1. aluminium selenide (Al2Se3) (Pnma): r2SCAN meta-GGA mean Bader basin volume (Al) 6.0 Å³, mean Bader basin volume (Se) 35.9 Å³
2. Fe3Ni12Si (P4/mmm): r2SCAN meta-GGA mean Bader basin volume (Fe) 10.1 Å³, mean Bader basin volume (Ni) 10.9 Å³, mean Bader basin volume (Si) 11.0 Å³
3. CeMn3Cr4O12 (Im-3): r2SCAN+U mean Bader basin volume (Ce) 15.5 Å³, mean Bader basin volume (Mn) 8.9 Å³, mean Bader basin volume (Cr) 7.4 Å³, mean Bader basin volume (O) 11.0 Å³
4. YCuTe2 (Pnma): r2SCAN+rVV10 mean Bader basin volume (Y) 16.1 Å³, mean Bader basin volume (Cu) 16.3 Å³, mean Bader basin volume (Te) 39.6 Å³